Compound & Symmetry & System & Method & Remark & Result \\
\hline
Li3MgZn & R3m & (20-25) surface & r²SCAN & - & surface energy σ 0.7 J/m² \\
tetragonal Li$_2$SnSiS$_4$ & I$\bar{4}$2m & - & G0W0@r2SCAN, with spin-orbit coupling where it matters, at 300 K & - & G0W0 hole density-of-states effective mass 1.95 m_e \\
ScGe3Te6 & P21/m & - & r2SCAN+rVV10 & - & formation energy per atom -0.3 eV atom⁻¹ \\
A15 V$_3$Si & Pm$\bar{3}$n & - & r²SCAN & the magnetic order is undecided & magnetic moment 0.2 μB per atom \\
Er4HgS2 & Cmcm & - & r²SCAN & - & average volume per atom 24 A^3/atom \\
YMn₄Ga₄Al₄ & I4/mmm, #139 & - & phonons alone in PBEsol, with the spins held in order, at 300 K & - & phonon-limited electron mean free path at 300 K 4.6 nm; phonon contribution to the electrical resistivity at 300 K 42.84 μΩ cm \\
tetragonal Ta-Mo compound Ta$_2$Mo & I4/mmm & - & r2SCAN, with independent particles & - & imaginary part of the film's refractive index at 193 nm 3.25; n (film, λ = 193 nm) 1.35; absorber thickness for OD = 3 at λ = 193 nm 33 nm \\
orthorhombic La$_5$Si$_3$N$_9$ & Cmce & - & r²SCAN & - & B$_0$ 144 GPa \\